DFT results

YSc2GaN4 (space group Pmm2, no. 25) / r2SCAN / computed lowest direct bandgap 2.982 eV